| crystal | case | functional | remark | Co 2p3/2 initial-state shift vs. the substrate line [eV] |
|---|---|---|---|---|
| CoSi2(111) (bare, Si-Co-Si termination) | Co atom (bonded to 4 C and Co) of intact adsorbed Co2(CO)8, 0.91 nm⁻² coverage | r2SCAN ΔSCF on r2SCAN+rVV10 geometries | its lab check passed, but had no case like this; at best metastable, as a reacted form is lower; less sure for a transition metal in a compound | 1.77 |